## amorphous InGaZnO4 with a low mass density of 4.75 g cm⁻³, O atom (bonded to 1 In and 2 Ga; 3.91 Å from the defect) at interstitial H (charge +1; as a hydroxyl; nearest metals Ga at 2.5 Å, In at 2.8 Å, In at 2.9 Å, In at 3.0 Å and In at 3.0 Å)
r2SCAN results
remark: not checked against measurements; a learned potential made the glass; includes a lasting rearrangement of the glass; without the cell's charged background, about 0.2 eV higher per unit of positive charge; with the core hole its sign may differ
initial-state O 1s binding-energy shift (relative to its element's mean in the defect-free film): -0.04 eV
initial-state O 1s binding-energy shift (relative to the same atom without the defect): 0.02 eV